Simulation summary

Within DFT (r2SCAN), Na on Si's site in Si2ON2 (Cmc21) (remark: the spin is unsure) is found to have a number of singly occupied orbitals in the -1 charge state of 2. Within DD-PBE0 on HSE06 geometries, B on Si's site next to S on C's site in 4H-SiC (P63mc) (4H polytype, charge 0, spin 1/2, on the hexagonal site of C and the hexagonal site of Si, about Cs symmetry, nucleus: C with 4 Si at 1.84 to 1.89 Å, 1.84 Å from the atom with the most spin) (remark: the cell is far too small for this state; sensitive to the k-mesh) is found to have a spin density integrated over the atom's Voronoi cell of 0.017 electrons. Within detailed balance with unit sticking on RPBE//rev-vdW-DF2, Rh(C2H4)2Cp adsorbed on Rh(100) (remark: the same calculation in rev-vdW-DF2 missed its lab check on binding energies; an adsorbate's ring lies on the surface, and has nearly left its metal; some starts fell apart, so it may be short-lived) is found to have a log10 of the rate constant for desorption in s⁻¹ at 200 °C of 9.3, a log10 of the rate constant for desorption in s⁻¹ at 300 °C of 10.8 and a log10 of the rate constant for desorption in s⁻¹ at 400 °C of 11.9. Within RPBE ΔSCF on r2SCAN+rVV10 geometries, a surface W atom (bonded to 10 W, and to Cl and Al of the adsorbate; 0.1 Å above the adsorbate-free surface's top heavy atom) beside the adsorbed product of the step AlCl3 → AlCl2* + Cl* on bare W(110) (coverage 0.88 per nm²) (remark: its lab check passed, but had no case like this; the product may have lower forms) is found to have a W 4f7/2 core-level binding energy relative to EF (calibrated against one experimental peak) of 31.35 eV and a W 4f7/2 BE shift from the substrate signal of -0.04 eV. Within r2SCAN+rVV10, the reaction La-O + H2 → La-H + H-O of one molecule with one La-O bond in amorphous La2O3 (at one 2.39 Å bond picked for a low transition state and for a low product, with the attacked La bonded to 6 O, and the leaving O to 3 La at angles of 105° and 106° to the bond) (remark: a learned potential made the glass) is found to have a ZPVE contribution to the reactant-complex energy (w.r.t. the infinitely separated molecule and glass) of 0.15 eV. Ga on Mg's site next to Li on Mg's site in MgO (Fm-3m) (charge +1, spin 1/2, about Cs symmetry, nucleus: O with 6 Mg at 2.08 to 2.15 Å, 2.92 Å from the atom with the most spin, mean of 2 alike) was studied in PBEsol on HSE06 geometries (remark: HSE06, which gave the structure, may spread the hole too far), where its isotropic part of the ¹⁷O hyperfine tensor equals -1.34 MHz, its anisotropic ¹⁷O hyperfine coupling constant b (A∥ = a + 2b) equals -7.00 MHz, its ¹⁷O nuclear quadrupole coupling e²Qq/h equals -0.76 MHz and its spin density integrated over the atom's Voronoi cell equals 0.044 electrons. Within transition-state theory on r2SCAN+rVV10, the reaction S-S + HCl → S-Cl + H-S of one molecule with one S-S bond in a-GeS₂ (d(S–S) = 2.05 Å, site selected for a low-lying TS, attacked S (1 S + 1 Ge), leaving S (1 S + 1 Ge, at 100° to the bond)) (remark: not checked against measurements; a learned potential made the glass; may be several orders of magnitude too high; the highest of 2 saddles; rough, as the saddle's unstable mode wasn't resolved; the attacked bond doesn't fully break; no tunnelling or back reaction) is found to have a log10 rate coefficient (s⁻¹, molecule already at the bond, 25 °C) of -14.7 and a log₁₀ k_eff (effective rate per bond in s⁻¹, equilibrium with 1 bar gas, 25 °C) of -19.0. Within rev-vdW-DF2, the reaction Ru(dmbd)(CO)3* → Ru(CO)3* + dmbd* on Ru(0001) precovered with 10.1 H per nm² (1.59 nm² cell, dmbd: 2,3-dimethylbutadiene) (remark: this method missed its lab check on clean surfaces' barriers; a ligand is bound by another atom than usual; the search may have missed a lower arrangement of the layer; a lower path may have been missed; only an estimate, as no saddle converged) is found to have an Ea from the adsorbed reactant of 0.95 eV.